OH–Si(111) with 100% coverage of the atop sites, Cl atom (in Cl3Hf; bonded to Hf; one of 3 alike) of the adsorbed product of the step O-H* + HfCl4 → O-HfCl3* + HCl, surface coverage 0.87 nm⁻²
functional: r2SCAN ΔSCF on r2SCAN+rVV10 geometries
remark: not checked against measurements; an idealized termination; the product may have lower forms
core-level Cl 2p3/2 binding-energy shift (relative to Cl bonded to Hf in gaseous HfCl4): -3.15 eV
initial-state part of the Cl 2p3/2 shift (relative to Cl bonded to Hf in gaseous HfCl4): -1.92 eV
final-state (screening) part of the Cl 2p3/2 shift (relative to Cl bonded to Hf in gaseous HfCl4): -1.23 eV